CdZnS2 [R3m] by PBEsol → lattice constant a 3.939 angstrom, c lattice constant 19.55 angstrom
In2Sb2Te5Se, sheet by r2SCAN (remark: doubtful) → CBM depth below vacuum 4.95 eV